compound & symmetry & method & calculated band gap [eV] \\
\hline
Hf2VTiN4 & Pmm2 & HSE06 & 0.00 \\